Calculated properties

PBEsol run on ZnO (zinc oxide) (space group P3m1, #156) finished: onset of strong absorption (10 per μm) = 2.518 eV, reflectance at 589 nm = 13.90 %, refractive index at 589 nm = 2.084, extinction coefficient at 589 nm = 0.413, refractive index at 193 nm = 2.063, extinction coefficient at 193 nm = 0.620 [measured: ZnO (wurtzite, P63mc): refractive index 2.029 (one of two listed values)]
r2SCAN run on MgLu2HfO6 (space group R3) finished: onset of strong absorption (10 per μm) = 5.696 eV, reflectance at 589 nm = 11.42 %, refractive index at 589 nm = 2.021, extinction coefficient at 589 nm = 0.000, refractive index at 193 nm = 2.772, extinction coefficient at 193 nm = 0.775
r2SCAN run on Sr₂ZnPAs (space group Cmc2₁, #36), at 4 GPa finished: onset of strong absorption (10 per μm) = 2.256 eV, reflectance at 589 nm = 32.46 %, refractive index at 589 nm = 3.608, extinction coefficient at 589 nm = 0.366, refractive index at 193 nm = 1.333, extinction coefficient at 193 nm = 1.867
mBEEF run on Fr₃RbBrCl₃ (space group Amm2, #38), on the lattice of Fr3KBrCl3 finished: onset of strong absorption (10 per μm) = 6.052 eV, reflectance at 589 nm = 5.449 %, refractive index at 589 nm = 1.609, extinction coefficient at 589 nm = 0.000, refractive index at 193 nm = 1.927, extinction coefficient at 193 nm = 0.232
TASK run on Ti₄Co₃IrP₄ (space group P4̄3m, #215), on the lattice of Ti4Co3IrAs4 finished: onset of strong absorption (10 per μm) = 2.237 eV, reflectance at 589 nm = 47.56 %, refractive index at 589 nm = 5.438, extinction coefficient at 589 nm = 0.193, refractive index at 193 nm = 2.020, extinction coefficient at 193 nm = 2.019
evGW@r2SCAN run on orthorhombic BaCu₂Se₂, +3% biaxial strain in the (001) plane, other dimensions held finished: onset of strong absorption (10 per μm) = 2.297 eV, reflectance at 589 nm = 28.38 %, refractive index at 589 nm = 3.237, extinction coefficient at 589 nm = 0.355, refractive index at 193 nm = 2.390, extinction coefficient at 193 nm = 1.868
rev-vdW-DF2 run on Sc3SbSe2Te4 (space group Pm) finished: onset of strong absorption (10 per μm) = 1.463 eV, reflectance at 589 nm = 46.41 %, refractive index at 589 nm = 4.168, refractive index at 193 nm = 1.572, extinction coefficient at 193 nm = 1.661
SCAN run on ordered Ba₀.₅Sr₀.₅TlI₃ (space group R3, #146), +4.5% uniaxial strain along [0001] finished: onset of strong absorption (10 per μm) = 4.030 eV, reflectance at 589 nm = 12.46 %, refractive index at 589 nm = 2.091, extinction coefficient at 589 nm = 0.000, refractive index at 193 nm = 1.470, extinction coefficient at 193 nm = 1.320
PBEsol run on ZnHfO3 (space group Pnma) finished: onset of strong absorption (10 per μm) = 4.306 eV, reflectance at 589 nm = 16.10 %, refractive index at 589 nm = 2.340, extinction coefficient at 589 nm = 0.000, refractive index at 193 nm = 2.450, extinction coefficient at 193 nm = 1.487
HSE06 run on NaCaAs (space group F-43m) finished: onset of strong absorption (10 per μm) = 2.744 eV, reflectance at 589 nm = 21.41 %, refractive index at 589 nm = 2.723, extinction coefficient at 589 nm = 0.000, refractive index at 193 nm = 1.565, extinction coefficient at 193 nm = 1.722
LAK run on Sr₃WO₆ (tristrontium tungstate) (space group C2/m, #12) finished: onset of strong absorption (10 per μm) = 4.217 eV, reflectance at 589 nm = 12.72 %, refractive index at 589 nm = 2.109, extinction coefficient at 589 nm = 0.000, refractive index at 193 nm = 1.732, extinction coefficient at 193 nm = 0.615
PBEsol run on Al₂Te₃ (aluminum telluride) (space group I4₁md, #109) finished: onset of strong absorption (10 per μm) = 2.677 eV, reflectance at 589 nm = 28.61 %, refractive index at 589 nm = 3.299, extinction coefficient at 589 nm = 0.074, refractive index at 193 nm = 1.301, extinction coefficient at 193 nm = 2.241